alpha-quartz silica, substitutional yttrium on the silicon site (Y_{Si}), total spin moment of 1 μB in the 0 charge state and 0 μB in the -1 charge state by HISS (remark: it has rearranged away from the named sites; such values missed their lab check) -> relaxation energy in charge state 0, from the equilibrium geometry of charge state -1 1.52 eV, relaxation energy in charge state -1, from the equilibrium geometry of charge state 0 2.99 eV